Computed values

According to DFT (PBEsol), Sb substituting for Pb (site 3 of 3) in Pb6SeTe5 [P-3m1] (1 in 18) (remark: doubtful) has a total spin magnetic moment of the cell of 0.210 Bohr magnetons and a highest spin moment of any atom of 0.016 Bohr magnetons.

According to DFT (PBEsol), Al substituting for Si (next to 6 Co and 3 Pd) in CoPdSi [P-62m] (1 in 9) (remark: doubtful) has a total spin magnetic moment of the cell of 4.606 Bohr magnetons.

At the HSE06 hybrid DFT level, Sb incorporated on the Se sublattice (Sb_{Se}) (next to 3 Al) in InAlSeTe [P3m1] (with 12.5% antimony) (remark: doubtful) shows a total spin magnetic moment of the cell of 0.500 Bohr magnetons and a highest spin moment of any atom of 0.094 Bohr magnetons.

According to DFT (PBEsol), N incorporated on the O sublattice (N_{O}) (4-fold site) in SnSiO4 [Cmmm] (with 12.5% nitrogen) has a total spin magnetic moment of the cell of 1 Bohr magnetons and a highest spin moment of any atom of 0.621 Bohr magnetons.

At the DFT (PBE) level, N incorporated on the O sublattice (N_{O}) (3-fold site) in InAlO3 [Imma] (with 16.7% nitrogen) shows a total spin magnetic moment of the cell of 1 Bohr magnetons and a highest spin moment of any atom of 0.626 Bohr magnetons.

At the DFT (PBE) level, As incorporated on the S sublattice (As_{S}) in tetragonal silicon disulfide [I-42d] (with 25% arsenic) shows a total spin magnetic moment of the cell of 1 Bohr magnetons and a highest spin moment of any atom of 0.358 Bohr magnetons.

At the vdW-DF-cx level, Cl incorporated on the S sublattice (Cl_{S}) in cubic lithium sulfide (with 12.5% chlorine) (remark: doubtful) shows a total spin magnetic moment of the cell of 0.393 Bohr magnetons and a highest spin moment of any atom of 0.018 Bohr magnetons.

According to DFT (PBE), the neutral In vacancy (V_{In}) in Al3InN4 [P-43m] (32-atom host supercell) has a total spin magnetic moment of the cell of 3 Bohr magnetons and a highest spin moment of any atom of 0.470 Bohr magnetons.

According to PBE+D3(BJ), a neutral Sn vacancy in cubic BaSnO3 [Pm-3m] (40-atom cell) (remark: doubtful: the moment doesn't fit the electron count, so bands are partly filled on this k-mesh) has a total spin magnetic moment of the cell of 3.333 Bohr magnetons and a highest spin moment of any atom of 0.377 Bohr magnetons.

According to rev-vdW-DF2, the neutral O vacancy (V_{O}) in H2MnO2 [C2/m] (30-atom host supercell) has a total spin magnetic moment of the cell of 0.000 Bohr magnetons and a highest spin moment of any atom of 4.471 Bohr magnetons.

At the PBE+D3(BJ) level, Sn substituting for Al (site 2 of 3) in GaAl3O6 [R3] (16.7% Sn) (remark: doubtful: the moment doesn't fit the electron count, so bands are partly filled on this k-mesh) shows a total spin magnetic moment of the cell of 0.533 Bohr magnetons and a highest spin moment of any atom of 0.352 Bohr magnetons.

At the PBEsol+U level, Ru incorporated on the Fe sublattice (Ru_{Fe}) in Bi2FeAlO6 [R3] (site fraction 1/4) (remark: not the ground state) shows a total spin magnetic moment of the cell of 16 Bohr magnetons and a highest spin moment of any atom of 4.125 Bohr magnetons.